Computed values

formula & system & functional & remark & ionization potential [eV] \\
\hline
ordered MoSe$_{0.5}$S$_{1.5}$ & nanosheet, biaxially strained in plane by -1.6% & HSE03 & doubtful & 5.76 \\
tungsten diselenide (WSe$_2$) & nanosheet, at the lattice parameters of WS$_2$ & HSE06@PBE & - & 5.14 \\
ZrPtS$_2$Se$_2$ & nanosheet, biaxially strained in plane by +3.2% & HSE06@PBE & doubtful & 6.46 \\
SnSSe & nanosheet & DFT-LDA & - & 6.28 \\
zirconium diselenide (ZrSe$_2$) & nanosheet & GGA-PBEsol & - & 5.52 \\
InS & sheet, -1.5% uniaxial strain in its plane, at right angles to a shortest lattice vector & HSE06@PBE & - & 6.89 \\
InB$_2$N$_3$ & nanosheet & LAK & - & 5.36 \\
ordered In$_{0.5}$Ga$_{0.5}$Se & nanosheet, biaxially strained in plane by +2.4% & HSE06@PBE & doubtful & 6.33 \\